Calculated properties

We ran r2SCAN+rVV10 on the (10$\bar{1}$) face of Tl$_{2}$PdAs$_{2}$Se$_{5}$ in C2/c, No. 15 and found that its surface energy is 0.30 J/m^2.